First-principles data

Formula & Symmetry & Functional & Result \\
\hline
intermetallic CoPt4 & I4/mmm & DFT-PBEsol & mean current spin polarization ⟨P⟩ (e-ph scattering only) 38 %; largest phonon-limited transport spin polarisation along any direction 64 %; abs(mean current spin polarization), e–ph scattering only 38 %; electron-phonon resistivity at 300 K along the direction of highest conductivity 10.45 uOhm cm \\
intermetallic Zr3FeCo8 & R3m & DFT-PBEsol & mean current spin polarization ⟨P⟩ (e-ph scattering only) 62 %; largest phonon-limited transport spin polarisation along any direction 75 %; abs(mean current spin polarization), e–ph scattering only 62 %; electron-phonon resistivity at 300 K along the direction of highest conductivity 63.28 uOhm cm \\
tungsten molybdenum manganese boride WMo2MnB4 & Amm2 & DFT-PBEsol & mean current spin polarization ⟨P⟩ (e-ph scattering only) -14 %; largest phonon-limited transport spin polarisation along any direction 23 %; abs(mean current spin polarization), e–ph scattering only 14 %; electron-phonon resistivity at 300 K along the direction of highest conductivity 23.07 uOhm cm \\
orthorhombic MnCoSi & Pnma & DFT-PBEsol & mean current spin polarization ⟨P⟩ (e-ph scattering only) 72 %; largest phonon-limited transport spin polarisation along any direction 84 %; abs(mean current spin polarization), e–ph scattering only 72 %; electron-phonon resistivity at 300 K along the direction of highest conductivity 45.88 uOhm cm \\
Heusler Co2MnGe & - & DFT-PBEsol & mean current spin polarization ⟨P⟩ (e-ph scattering only) 100 %; largest phonon-limited transport spin polarisation along any direction 100 %; abs(mean current spin polarization), e–ph scattering only 100 %; electron-phonon resistivity at 300 K along the direction of highest conductivity 11.04 uOhm cm \\
Fe3Si & Fm-3m & DFT-PBEsol & mean current spin polarization ⟨P⟩ (e-ph scattering only) 11 %; abs(mean current spin polarization), e–ph scattering only 11 %; largest phonon-limited transport spin polarisation along any direction 11 % \\
intermetallic MnPd7 & Fm-3m & DFT-PBEsol & mean current spin polarization ⟨P⟩ (e-ph scattering only) 44 %; largest phonon-limited transport spin polarisation along any direction 44 %; abs(mean current spin polarization), e–ph scattering only 44 %; electron-phonon resistivity at 300 K along the direction of highest conductivity 7.29 uOhm cm \\
intermetallic Fe3Co7 & C2/m & DFT-PBEsol & mean current spin polarization ⟨P⟩ (e-ph scattering only) 96 %; largest phonon-limited transport spin polarisation along any direction 96 %; abs(mean current spin polarization), e–ph scattering only 96 %; electron-phonon resistivity at 300 K along the direction of highest conductivity 3.28 uOhm cm \\
Fe2Pd & Fd-3m & DFT-PBEsol & mean current spin polarization ⟨P⟩ (e-ph scattering only) 69 %; largest phonon-limited transport spin polarisation along any direction 69 %; abs(mean current spin polarization), e–ph scattering only 69 %; electron-phonon resistivity at 300 K along the direction of highest conductivity 9.67 uOhm cm \\
intermetallic GdZn2 & Imma & DFT-PBEsol & mean current spin polarization ⟨P⟩ (e-ph scattering only) 7 %; largest phonon-limited transport spin polarisation along any direction 15 %; abs(mean current spin polarization), e–ph scattering only 7 %; electron-phonon resistivity at 300 K along the direction of highest conductivity 52.54 uOhm cm \\
intermetallic Fe7Ni & Im-3m & DFT-PBEsol & mean current spin polarization ⟨P⟩ (e-ph scattering only) 82 %; largest phonon-limited transport spin polarisation along any direction 82 %; abs(mean current spin polarization), e–ph scattering only 82 %; electron-phonon resistivity at 300 K along the direction of highest conductivity 8.55 uOhm cm \\
Ba2MnZn2As2O2 & I4/mmm & DFT-PBEsol & mean current spin polarization ⟨P⟩ (e-ph scattering only) 20 %; largest phonon-limited transport spin polarisation along any direction 66 %; abs(mean current spin polarization), e–ph scattering only 20 %; electron-phonon resistivity at 300 K along the direction of highest conductivity 45.04 uOhm cm \\
Fe6Ga5 & C2/m & DFT-PBEsol & mean current spin polarization ⟨P⟩ (e-ph scattering only) 81 %; largest phonon-limited transport spin polarisation along any direction 88 %; abs(mean current spin polarization), e–ph scattering only 81 %; electron-phonon resistivity at 300 K along the direction of highest conductivity 68.69 uOhm cm \\
L21 Co2FeSi & - & DFT-PBEsol & mean current spin polarization ⟨P⟩ (e-ph scattering only) 95 %; largest phonon-limited transport spin polarisation along any direction 95 %; abs(mean current spin polarization), e–ph scattering only 95 %; electron-phonon resistivity at 300 K along the direction of highest conductivity 7.02 uOhm cm \\
manganese cobalt germanide Mn3Co4Ge & I4/mmm & DFT-PBEsol & mean current spin polarization ⟨P⟩ (e-ph scattering only) 100 %; largest phonon-limited transport spin polarisation along any direction 100 %; abs(mean current spin polarization), e–ph scattering only 100 %; electron-phonon resistivity at 300 K along the direction of highest conductivity 40.81 uOhm cm \\
D03 triiron aluminide & - & DFT-PBEsol & mean current spin polarization ⟨P⟩ (e-ph scattering only) 51 %; largest phonon-limited transport spin polarisation along any direction 51 %; abs(mean current spin polarization), e–ph scattering only 51 %; electron-phonon resistivity at 300 K along the direction of highest conductivity 15.96 uOhm cm \\
Mn3Sn2Ge & P6/mmm & DFT-PBEsol & mean current spin polarization ⟨P⟩ (e-ph scattering only) 74 %; largest phonon-limited transport spin polarisation along any direction 97 %; abs(mean current spin polarization), e–ph scattering only 74 %; electron-phonon resistivity at 300 K along the direction of highest conductivity 4.76 uOhm cm \\
intermetallic Fe8Ir & I4/mmm & DFT-PBEsol & mean current spin polarization ⟨P⟩ (e-ph scattering only) 30 %; largest phonon-limited transport spin polarisation along any direction 33 %; abs(mean current spin polarization), e–ph scattering only 30 %; electron-phonon resistivity at 300 K along the direction of highest conductivity 10.90 uOhm cm \\
manganese cobalt germanide Mn6Co5Ge & Cmmm & DFT-PBEsol & mean current spin polarization ⟨P⟩ (e-ph scattering only) 14 %; largest phonon-limited transport spin polarisation along any direction 18 %; abs(mean current spin polarization), e–ph scattering only 14 %; electron-phonon resistivity at 300 K along the direction of highest conductivity 19.02 uOhm cm \\
Fe2Pd5 & C2/c & DFT-PBEsol & mean current spin polarization ⟨P⟩ (e-ph scattering only) 97 %; largest phonon-limited transport spin polarisation along any direction 97 %; abs(mean current spin polarization), e–ph scattering only 97 %; electron-phonon resistivity at 300 K along the direction of highest conductivity 4.44 uOhm cm \\
MnCu5 & C2/m & DFT-PBEsol & mean current spin polarization ⟨P⟩ (e-ph scattering only) 70 %; largest phonon-limited transport spin polarisation along any direction 77 %; abs(mean current spin polarization), e–ph scattering only 70 %; electron-phonon resistivity at 300 K along the direction of highest conductivity 3.51 uOhm cm \\
Th2Zn17-type Sm2Fe15Al2 & - & DFT-PBEsol & mean current spin polarization ⟨P⟩ (e-ph scattering only) 46 %; largest phonon-limited transport spin polarisation along any direction 50 %; abs(mean current spin polarization), e–ph scattering only 46 %; electron-phonon resistivity at 300 K along the direction of highest conductivity 85.93 uOhm cm \\
intermetallic Fe5Co3 & Im-3m & DFT-PBEsol & mean current spin polarization ⟨P⟩ (e-ph scattering only) 89 %; largest phonon-limited transport spin polarisation along any direction 89 %; abs(mean current spin polarization), e–ph scattering only 89 %; electron-phonon resistivity at 300 K along the direction of highest conductivity 2.77 uOhm cm \\
intermetallic Fe5Pd7 & C2/m & DFT-PBEsol & mean current spin polarization ⟨P⟩ (e-ph scattering only) 95 %; largest phonon-limited transport spin polarisation along any direction 97 %; abs(mean current spin polarization), e–ph scattering only 95 %; electron-phonon resistivity at 300 K along the direction of highest conductivity 2.83 uOhm cm \\